{"formula": "Bi2OSe2", "sg": "Cmc21, #36", "xc": "r²SCAN", "hole effective mass (harmonic mean over directions) [m₀]": 0.661}
{"formula": "K2GaCl5", "sg": "I4mm, #107", "xc": "r²SCAN+D3(BJ)-ATM", "remark": "doubtful", "hole effective mass (harmonic mean over directions) [m₀]": 2.483}
{"formula": "InHfF5", "sg": "Imm2", "xc": "r²SCAN", "remark": "doubtful", "hole effective mass (harmonic mean over directions) [m₀]": 1.438}
{"formula": "Cs4Ba3SrAs2Sb2", "sg": "Fmm2, #42", "xc": "r²SCAN", "remark": "doubtful", "hole effective mass (harmonic mean over directions) [m₀]": 1.657}
{"formula": "Mg2Ge2PBiAs2", "sg": "C2, #5", "xc": "LMBJ", "hole effective mass (harmonic mean over directions) [m₀]": 0.220}
{"formula": "Cs2SrCaBr6", "sg": "Fm-3m, #225", "xc": "GGA-PBEsol", "remark": "doubtful", "hole effective mass (harmonic mean over directions) [m₀]": 1.432}
{"formula": "Al4PAs3", "sg": "Amm2, #38", "xc": "r²SCAN", "hole effective mass (harmonic mean over directions) [m₀]": 0.286}
{"formula": "ZnAlSbTe", "sg": "R3m, #160", "xc": "GGA-PBEsol", "hole effective mass (harmonic mean over directions) [m₀]": 0.185, "GH [GPa]": 26.44, "E_VRH [GPa]": 67.68, "C11 [GPa]": 91.18, "C12 [GPa]": 33.68}
{"formula": "sodium hydrogen selenide (NaHSe)", "sg": "Amm2, #38", "xc": "LDA", "hole effective mass (harmonic mean over directions) [m₀]": 0.764}
{"formula": "FrAuSe", "sg": "Cmcm, #63", "xc": "r²SCAN+D3(BJ)-ATM", "hole effective mass (harmonic mean over directions) [m₀]": 0.324}
{"formula": "CsRb2InCl4", "sg": "P2/m, #10", "xc": "r²SCAN+rVV10", "remark": "doubtful", "hole effective mass (harmonic mean over directions) [m₀]": 2.234}
{"formula": "Sr2CaSnTe2Se2", "sg": "P2/m, #10", "xc": "WC", "hole effective mass (harmonic mean over directions) [m₀]": 0.689, "alloy formation enthalpy from the P2/m parent compounds Sr2CaSnTe4 and Sr2CaSnSe4 [meV/atom]": 46.25}
{"formula": "Pb2SnSSe2", "sg": "Imm2, #44", "xc": "r²SCAN", "remark": "doubtful: the gap is so narrow that the bands may be inverted", "hole effective mass (harmonic mean over directions) [m₀]": 0.088}
{"formula": "CsLuRuH6", "sg": "F-43m, #216", "xc": "GGA-PBEsol", "hole effective mass (harmonic mean over directions) [m₀]": 2.874}
{"formula": "Pb6Se3TeS2", "sg": "C2/m, #12", "xc": "mBJ", "hole effective mass (harmonic mean over directions) [m₀]": 0.165}
{"formula": "PbZn2Te3", "sg": "Imm2, #44", "xc": "r²SCAN", "hole effective mass (harmonic mean over directions) [m₀]": 0.376}
{"formula": "RbLiH2Cl4", "sg": "I422", "xc": "PBEsol+D3(BJ)", "hole effective mass (harmonic mean over directions) [m₀]": 1.186}
{"formula": "ScCoH6", "sg": "R-3m, #166", "xc": "TPSS", "hole effective mass (harmonic mean over directions) [m₀]": 0.203}
{"formula": "Ge3H12GaN", "sg": "R3m, #160", "xc": "PBEsol+D3(BJ)", "hole effective mass (harmonic mean over directions) [m₀]": 1.995}
{"formula": "Ba2MgCl6", "sg": "P-62m", "xc": "r²SCAN+D3(BJ)", "hole effective mass (harmonic mean over directions) [m₀]": 1.325}
{"formula": "Ba2In2O5", "sg": "P4/mmm", "xc": "GGA-PBEsol", "remark": "doubtful: the gap is so narrow that the bands may be inverted", "hole effective mass (harmonic mean over directions) [m₀]": 0.846}
{"formula": "KLaZr2O6", "sg": "Imm2, #44", "xc": "r²SCAN", "remark": "doubtful", "hole effective mass (harmonic mean over directions) [m₀]": 4.757}
{"formula": "Cd3NCl2I", "sg": "Pm, #6", "xc": "LDA", "remark": "doubtful", "hole effective mass (harmonic mean over directions) [m₀]": 0.379}
{"formula": "Ba2SrZnS4", "sg": "P2/m", "xc": "GGA-PBEsol", "remark": "doubtful", "hole effective mass (harmonic mean over directions) [m₀]": 0.510}
{"formula": "Be2SnZn2S5", "sg": "Imm2", "xc": "r²SCAN", "hole effective mass (harmonic mean over directions) [m₀]": 0.690}
{"formula": "GaBi3Se3Te3", "sg": "Pm, #6", "xc": "revTPSS", "remark": "doubtful: the gap is so narrow that the bands may be inverted", "hole effective mass (harmonic mean over directions) [m₀]": 0.295}
{"formula": "Rb2Na2SeTe", "sg": "P4mm", "xc": "MS-PBEl", "remark": "doubtful", "hole effective mass (harmonic mean over directions) [m₀]": 1.277}
{"formula": "tricalcium silicate (Ca3SiO5)", "sg": "P-43m, #215", "xc": "r²SCAN", "remark": "doubtful", "hole effective mass (harmonic mean over directions) [m₀]": 2.369}
{"formula": "MgCd2ZnSe4", "sg": "P-42m, #111", "xc": "r²SCAN", "hole effective mass (harmonic mean over directions) [m₀]": 0.338}
{"formula": "CsAlTe2", "sg": "C2, #5", "xc": "SOGGA", "hole effective mass (harmonic mean over directions) [m₀]": 0.929}
{"formula": "Ir2As2TeSe", "sg": "P21", "xc": "GGA-PBEsol", "hole effective mass (harmonic mean over directions) [m₀]": 0.374, "GH [GPa]": 99.11, "E_VRH [GPa]": 247.7, "highest phonon frequency at q = 0 for the cell used in the calculation [cm^-1]": 266.7, "alloy formation enthalpy from the P213 parent compounds IrAsTe and IrAsSe [meV/atom]": 26.27, "Poisson's ratio from the Hill-averaged bulk and shear moduli": 0.250}
{"formula": "Sr4Cl3FAt4", "sg": "I-42m, #121", "xc": "r²SCAN+D3(BJ)", "remark": "doubtful", "hole effective mass (harmonic mean over directions) [m₀]": 0.903}